tetragonal Mg$_{2}$SeS (P4/mmm), (1+1) SL; r²SCAN; volume: 19.0 Å³ per atom
triclinic HfZrCoP (P$\bar{1}$), (2+2) SL; MACE-MPA-0 (machine-learned potential); volume: 16.3 Å³ per atom
CoNiSi2Ge2 (P4/mmm), 2 + 2 superlattice; PBEsol; volume: 13.8 Å³ per atom
rhombohedral MnFeC$_{2}$O$_{6}$ (R$\bar{3}$), (1+1) SL; PBEsol (remark: not the ground state); bulk modulus: 118 GPa
TiS$_{2}$, sheet; PBE (remark: doubtful); work function: 5.72 eV
BiSbSTe$_{2}$, sheet, 2L, θ = 180°, Te atop Te; PBE+D3 (remark: doubtful); ionization potential: 4.99 eV
orthorhombic ZnPb$_{4}$ (Ccce); PBE; theoretical band gap: 0.00 eV
tetragonal Mg$_{2}$ZnCdO$_{4}$ (P$\bar{4}$m2), (1+1) SL; MACE-MPA-0 (machine-learned potential); energy of formation: -2.05 eV per atom